Calculated properties

crystal & symmetry & case & theory & result & experiment \\
\hline
orthorhombic Mo2NiB2 & - & (121) surface, spin-restricted & PBEsol & work function 4.63 eV & - \\
Ba4Cu & Cmce & - & r2SCAN+rVV10 & density 3.79 g/cm³; energy above competing phases 35 meV/atom; cohesive energy 2.58 eV/atom; states at Fermi level 0.81 per eV per atom & - \\
hexagonal Ba3ZnRu2O9 & No. 194 & (10-10) surface & r2SCAN & adsorption energy of H by r2SCAN -0.837 eV; adsorption energy of CO by r2SCAN -0.26 eV; adsorption energy of H less that of CO by r2SCAN -0.58 eV & - \\
Hg3BeSe4 & I-42m & (001) surface & band alignment in G0W0 (on r2SCAN's bands) & ionisation energy by G0W0 at the most stable face 6.03 eV; electron affinity by G0W0 5.28 eV & - \\
cubic HgTi8Sn7F48 & No. 225 & - & PBE0 & density 3.12 g/cm³; energy above competing phases 27 meV/atom & - \\
B20 RuSi & - & - & the RPA on formation and cohesion (on r2SCAN's orbitals) & formation energy by the RPA -0.61 eV per atom; cohesive energy by the RPA 6.13 eV per atom & RuSi (phase not stated): formation enthalpy = -67 kJ/mol (298 K) \\
monoclinic Ca2AgTaO6 & No. 11 & Pd-on-Ag substitution (PdAg) & r2SCAN, against HSE06's band edges & defect's donor level, below the conduction-band bottom 0.31 eV; defect's acceptor level, above the valence-band top 1.63 eV; defect's deepest level, from the nearer band edge 0.81 eV & - \\
rhombohedral LiTaTeO6 & No. 146 & (01-15) surface & PBEsol & surface energy 1.26 J/m2 & - \\
triclinic TiNbSbO6 & No. 1 & - & r2SCAN & bulk modulus 80 GPa & - \\
monoclinic Rb4LaBi(IO3)10 & No. 5 & - & r2SCANh & formation energy -0.85 eV/atom & - \\
triclinic Hg15Cd16MnO16Se16 & No. 1 & - & r2SCAN & density 7.75 g/cm³; energy above competing phases 150 meV/atom; cohesive energy 2.43 eV/atom; states at Fermi level 0.02 per eV per atom & - \\
fcc RuH & - & - & r2SCAN & formation energy 0.14 eV/atom & - \\
orthorhombic Ca4AuCd3 & No. 25 & - & r2SCAN & shear modulus 12 GPa; Young's modulus 32 GPa & - \\
monoclinic LiAgInF5 & No. 15 & - & r2SCAN+rVV10 & volume 13.8 Å³/atom & - \\
Bi2Si3O9 & P63/m & - & an optimally tuned hybrid with spin-orbit coupling & calculated band gap 5.91 eV & - \\
cubic MgPdSn & No. 216 & (110) surface & r2SCAN & surface energy 0.98 J/m2 & - \\
triclinic AlGe & No. 2 & P interstitial defect (P_i) & r2SCAN & binding energy of one added P atom -1.25 eV; volume that one added P atom takes up 14.2 Å³; change of the cell's net moment with one P atom added 0.00 μB & - \\
tetragonal In2AsS & No. 123 & - & r2SCAN+rVV10 & net magnetic moment 0.00 μB/atom & - \\
rhombohedral MnZrO3 & No. 161 & - & r2SCAN+U & mean linear thermal expansion at 300 K in the full quasi-harmonic approximation by r2SCAN+U 7.1 10⁻⁶/K; share of the positive part of the expansion at 300 K that modes with a negative Grüneisen parameter cancel, by r2SCAN+U 0.00 % & - \\
monoclinic Sc5SbTe5 & No. 12 & He interstitial defect (He_i) & r2SCAN+rVV10 & binding energy of one added He atom -0.32 eV; volume that one added He atom takes up 4.9 Å³; change of the cell's net moment with one He atom added 0.00 μB & - \\
tetragonal RbCaSb & No. 129 & - & r2SCAN & net magnetic moment 0.00 μB/atom & - \\
Cu2MgSnS4 & Pmn21 & - & r2SCAN & net magnetic moment 0.00 μB/atom & - \\
rhombohedral Sr3Ga2O6 & No. 166 & - & HSE06 & calculated band gap 4.43 eV & - \\
Cd2GeTe4 & I-4 & - & r2SCAN+rVV10 & net magnetic moment 0.00 μB/atom & - \\